tetragonal Mo5Ni2V (No. 115) by DFT (PBEsol) => density 9.745 g/cm³, mean distance to the nearest neighbour 2.453 Å, lattice constant a 4.819 Å, lattice constant c 4.756 Å, mean distance from V to its 14 nearest neighbours 2.785 Å, mean distance from Mo to its 14 nearest neighbours 2.789 Å
Au3AsSe4 (I-42m) by r2SCAN meta-GGA => density 7.961 g/cm³, mean distance to the nearest neighbour 2.515 Å, lattice constant a 5.904 Å, lattice constant c 11.75 Å, mean distance from Au to its 4 nearest neighbours 2.579 Å
monoclinic Au2Cs2KP2Rb (No. 6) by r2SCAN meta-GGA => density 5.356 g/cm³, mean distance to the nearest neighbour 2.955 Å, lattice constant a 6.419 Å, lattice constant b 6.559 Å, lattice constant c 6.566 Å, β of the conventional cell 108.3 °
BTe (P-3m1) by r2SCAN+D3(BJ) => density 5.460 g/cm³, mean distance to the nearest neighbour 1.988 Å, lattice constant a 3.569 Å, lattice constant c 7.633 Å, mean distance from the Te site to its 3 nearest neighbours 2.300 Å
monoclinic Hg3SSe3Te2Zn3 (No. 8) by r2SCAN meta-GGA => density 6.691 g/cm³, mean distance to the nearest neighbour 2.512 Å, lattice constant a 15.67 Å, lattice constant b 4.269 Å, lattice constant c 10.19 Å, β of the conventional cell 105.7 °
HfTe4 (P4/mcc) by r2SCAN meta-GGA => density 7.095 g/cm³, mean distance to the nearest neighbour 2.922 Å, lattice constant a 6.634 Å, lattice constant c 7.328 Å, mean distance from the Hf site to its 8 nearest neighbours 2.982 Å
KLiAg3NBr2 (R3m) by r2SCAN meta-GGA => density 5.145 g/cm³, mean distance to the nearest neighbour 2.534 Å, lattice constant a 4.099 Å, lattice constant c 36.16 Å, mean distance from Li to its nearest neighbour 2.394 Å, mean distance from Ag to its nearest neighbour 2.236 Å
orthorhombic bismuth niobate (No. 60) by r2SCAN meta-GGA => density 7.143 g/cm³, mean distance to the nearest neighbour 1.988 Å, lattice constant a 5.196 Å, lattice constant b 12.68 Å, lattice constant c 5.166 Å, mean distance from the Nb site to its 4 nearest neighbours 1.931 Å [measured: BiNbO4 (phase not stated): density 7.297 g/cm³ (from XRD lattice parameters)]
orthorhombic Br4Na2Pb (No. 65) by r2SCAN meta-GGA => density 4.301 g/cm³, mean distance to the nearest neighbour 3.022 Å, lattice constant a 8.414 Å, lattice constant b 12.16 Å, lattice constant c 4.323 Å, mean distance from the Br site to its first shell of neighbours 3.026 Å
orthorhombic CGe5Sn2 (No. 35) by r2SCAN meta-GGA => density 5.678 g/cm³, mean distance to the nearest neighbour 2.297 Å, lattice constant a 7.903 Å, lattice constant b 7.999 Å, lattice constant c 5.668 Å, mean distance from Ge to its nearest neighbour 2.334 Å
cubic Laves phase LaNi2 by DFT (PBEsol) => density 8.995 g/cm³, mean distance to the nearest neighbour 2.705 Å, lattice constant a 7.234 Å, mean distance from the La site to its 16 nearest neighbours 3.032 Å [measured: a = 7.387 Å (MgCu2 type)]
monoclinic Al2Hf2Mo3Ta (No. 5) by r2SCAN meta-GGA => density 10.68 g/cm³, mean distance to the nearest neighbour 2.626 Å, lattice constant a 7.262 Å, lattice constant b 7.321 Å, lattice constant c 5.147 Å, β of the conventional cell 90.38 °